Task: estimate the HSE06 on r²SCAN geometries result for an O atom (bonded to 4 In; 3.21 Å from the defect) at an O vacancy holding two H (charge 0; as two H on metals; the missing O was bonded to 2 In, 1 Ga and 1 Zn; nearest metals Ga at 1.7 Å, Zn at 2.1 Å, In at 2.5 Å, In at 2.8 Å and Ga at 2.9 Å) in InGaZnO4 (amorphous, low density, 5.53 g/cm³) (remark: such values missed their lab check; a learned potential made the glass).
Answer: quadrupole coupling C_Q of ¹⁷O 2.93 MHz

Q: What does r²SCAN + transition-state theory give for an O vacancy holding two H in amorphous In-Ga oxide (In:Ga = 1:1) (averaged over sites) (remark: a learned potential made the glass; not checked against measurements)?
A: The log10 of the lowest-barrier hop's rate per second (charge 0, H moves among the metals, at 100 °C) is -4.9, the log10 of the lowest-barrier hop's rate per second (charge 0, H moves among the metals, at 250 °C) is 0.3 and the log10 of the lowest-barrier hop's rate per second (charge 0, H moves among the metals, at 400 °C) is 3.2.

Task: estimate the DFT-r2SCAN result for Ta3Ga2 [P4/mbm] (r2SCAN structure).
Answer: mean Fermi velocity 5.89 ×10⁵ m/s

Q: What does LAK give for Ga9Rh2 [Pc] (after r2SCAN structural relaxation, unit cell with b < a < c)?
A: The product ρλ of resistivity and mean free path (constant mean free path, from the conductivity's mean over directions) is 31.4 ×10⁻¹⁶ Ω m².